Crystal	Case	Theory	Remark	Result
Mo substituting for one Ti atom at a depth of 2.2 Å in Ti(0001)	-	rev-vdW-DF2	this method missed its lab check on pure metals; magnetic, but relaxed without spin	substitution energy (Mo taken from solid Mo, Ti returned to solid Ti) 0.36 eV
single Mo_Si defect 3.1 Å beneath the Si-terminated (111) surface of C54-TiSi2	axes chosen so that a < b < c	BEEF-vdW on rescaled rev-vdW-DF2 geometries	the same calculation in rev-vdW-DF2 missed its lab check on pure metals; the clean surface is partly reconstructed	substitution energy (Mo taken from solid Mo, Si returned to solid Si) 1.09 eV; segregation energy (from the like site 4.4 Å deep, negative if this site is favored) -0.54 eV